Calculated properties

## α-quartz SiO<sub>2</sub>(0001) bearing 9.7 nm⁻² geminal silanols, OH-to-Cl exchanged at 6.3 nm⁻², one impact of a neutral 50 eV Ar atom, 0° incidence, aim 0.1 Å from the highest Si atom, line of flight 1.97 Å from Cl at +2.7 Å and 1.32 Å from H at +1.7 Å relative to the top, T<sub>slab</sub> = 0 K
r2SCAN molecular dynamics results
remark: the total energy wasn't well conserved; one trajectory, not a mean
final kinetic energy of the remaining atoms after 543 fs: 7.31 eV
increase in potential energy at the end of the 543 fs run: 10.49 eV
dissipated energy E<sub>diss</sub> from damping that mimics the surrounding solid (end of run, 543 fs): 31.17 eV